[LAK on r²SCAN geometries] amorphous oxide of Ga and Zn in the atomic ratio 2:1, O atom (bonded to 3 Ga; 2.83 Å from the defect) at interstitial H (charge +1; as a hydroxyl; nearest metals Ga at 2.4 Å, Zn at 2.5 Å, Ga at 2.7 Å, Ga at 2.8 Å and Zn at 2.8 Å) (remark: such values missed their lab check; a learned potential made the glass): quadrupole coupling C_Q of ¹⁷O = 4.19 MHz
[HSE] interstitial O in amorphous Ga2O3, at a site where it rests at charge 0 as a peroxide ion, with O bonded to Ga at 1.93 Å, Ga at 2.05 Å, and O bonded to Ga at 1.85 Å, Ga at 2.02 Å (remark: a learned potential made the glass; not checked against measurements, and a related check on crystals missed; a single hole may be bound too weakly; one site in one model): effective correlation energy U = -0.75 eV
[optB88-vdW//r²SCAN+rVV10] bare Ru(0001), reaction Ru(tmm)(CO)3 → Ru(tmm)(CO)2* + CO* (Ru(tmm)(CO)3 = tricarbonyl(trimethylenemethane)ruthenium) at a full inhibitor layer of acetic acid (bound by AcOH → C2H3O2* + ½ H2; 7.6 per nm²), less one molecule per cell,, 1.57 nm² cell (remark: not checked against measurements; from a constrained structure, not a true saddle; the inhibitors move aside, over an unknown barrier): transition-state energy (relative to the separated reactants) = 2.69 eV, activation barrier (from the adsorbed state) = 3.28 eV, shift of the transition-state energy by the inhibitor (inhibited less uninhibited surface, each at its best site) = 5.84 eV
[ωB97M-V//ωB97X-D3(BJ)] gaseous BOI, name: iodooxoboron: I 5p share of the orbital emptied by vertical ionization = 85 %, O 2p share of the orbital emptied by vertical ionization = 14 %, root-mean-square radius of the orbital emptied by vertical ionization = 1.7 Å
[LAK] substitutional nitrogen at the oxygen site in a monoclinic HfO2(010) capacitor with two Mo(110) electrodes and 5.6 extra oxygen atoms per nm², mixed Hf/Mo site (2 Hf, 1 Mo), 1.7 Å from the electrode's outermost plane at interface 1, 9.4×10¹³ cm⁻² (remark: one site in one model): number of Bader electrons that the electrode gains from the defect = -0.31, Bader charge of the N atom = -1.57 e
[ωB97M-V/SMD//B3LYP-D4] the second transition state in the aqueous cleavage of the Si-N bond of Si(OH)2-NH in the ring Si(OH)2NH(SiH2NH) (a cluster model of silicon nitride) by water (helped by H3PO4), 3 further explicit waters, etchant at 1 mol/L, associative path; at this point: Si-N breaks and 2 H transfers: Si-N Wiberg bond order (bond to the leaving group) = 0.33, intrinsic atomic orbital charge on the central Si = 1.82 e, intrinsic atomic orbital charge on the leaving N = -0.96 e
[transition-state theory on r²SCAN+rVV10] a-HfO2 (6.7 OH/nm²), reaction [C4H9O3P]H* + Ru(EtCp)2 → [C4H9O3P]Ru(EtCp)* + EtCpH (Ru(EtCp)2 = bis(ethylcyclopentadienyl)ruthenium) at a full inhibitor layer of butylphosphonic acid (bound by BuPO3H2 + OH* → PC4H10O3* + H2O; 3.3 per nm²), less one molecule per cell,, 1.19 nm² slab cell, gas phase at 10 Pa (remark: not checked against measurements; from a constrained structure, not a true saddle; one patch of a glass that a learned potential made; with estimated vibrations): log10 of the net rate per site in s⁻¹, ignoring competing reactions (150 °C) = -22.0, log10 of the net rate per site in s⁻¹, ignoring competing reactions (250 °C) = -17.1, log10 of the net rate per site in s⁻¹, ignoring competing reactions (350 °C) = -14.7
[r²SCAN] CuAu-I ordered GaInAs2 [P-4m2, #115], Tc at the Ga position, total spin moment of 1 μB in the +1 charge state and 0 μB in the 0 charge state (remark: such energies were too low in their lab check): vertical photoionization energy (electron release from charge 0) = 0.17 eV, vertical emission energy if radiative (hole capture at charge 0) = 0.13 eV, vertical photoionization energy (hole release from charge +1) = 0.25 eV
[RPBE on r²SCAN+rVV10 geometries] single Bi atom on suspended single-layer 1T-PtSe2 with one V_Se in the top face (remark: not checked against measurements; may not be converged): barrier to pass through the sheet from where it lands (from above) = 2.62 eV, barrier to pass through the sheet from where it lands (from below) = 1.03 eV
[r²SCAN+rVV10] polar orthorhombic (Pca21) Hf0.5Zr0.5O2 with Mg on 3.12% of the cation sites and compensating vacancies on 1.56% of the O sites, clamped to the polar phase's (001) plane at -1% biaxial strain, in its own lowest orientation, one quasi-random Zr16Hf15MgO63 cell: effective coordination number of O = 3.4, mean bond length of O = 2.126 Å
[r²SCAN] Al3YN4 [Cm], P(i), alloy with ordered site occupancies (remark: the guest may have taken a host atom's site; this charge state isn't settled): distance from the P atom to its nearest neighbour, N (charge +5) = 1.61 Å
[LAK on r²SCAN geometries] amorphous oxide of Ga and Zn in the atomic ratio 1:5, H atom (neighbours Zn at 1.66 Å (which has 3 O), Zn at 1.72 Å (3 O); nearest O at 2.69 and 2.71 Å) at an O vacancy holding one H (charge 0; as H on metal; the missing O was bonded to 5 Zn; nearest metals Zn at 2.0 Å, Zn at 2.2 Å, Zn at 2.2 Å, Zn at 2.4 Å and Zn at 2.4 Å) (remark: not checked against measurements; a learned potential made the glass; it may ionize in a larger cell; this form is never the stable one in HSE06): isotropic ¹H hyperfine coupling = 48.5 MHz, principal ¹H hyperfine value (smallest in size) = 45.4 MHz, principal ¹H hyperfine value (middle in size) = 45.9 MHz, principal ¹H hyperfine value (largest in size) = 54.3 MHz